Computed values

ordered PtS0.5Se1.5 [P-1, No. 2] by optB88-vdW (remark: doubtful: it relaxed to a cell whose proportions differ from the given one's by over 8%) -> volume 21.6 Å³ per atom
BaPbHf2O6 [P4/mmm] by SevenNet-0 (machine-learned potential) -> volume 14.6 Å³ per atom
hafnium platinum sulfide (HfPtS4) [P2/m, No. 10], +1.5% (100) biaxial strain by CHGNet 0.3.0+D3(BJ) (machine-learned potential) (remark: doubtful: it relaxed to a cell whose proportions differ from the given one's by over 8%) -> volume 19.3 Å³ per atom
nickel aluminum carbide (Ni9Al3C) [P4/mmm, No. 123] by GGA-PBE -> calculated band gap 0.00 eV
MnFeAlSb [P21], +3% uniaxial strain along [001] by SevenNet-0 (machine-learned potential) -> volume 14.8 Å³ per atom
millerite (NiS) [R3m] by GGA-PBE -> electronic density of states near the Fermi level (within about 0.2 eV) 0.460 states/eV per atom
GdYSb2 [R-3m] by GGA-PBE -> lattice parameter along the a axis 4.411 Å, lattice parameter c 21.61 Å, density 6.697 g cm⁻³, average nearest-neighbour interatomic distance 3.115 Å
O6 Si2 Ti1 [C2, No. 5], under uniaxial strain of +1.6% in the [010] direction, other dimensions fixed by GGA-PBEsol -> average nearest-neighbour interatomic distance 1.647 Å, shortest Ti nearest-neighbour distance 1.801 Å, longest Ti–neighbour distance in the first coordination sphere 1.806 Å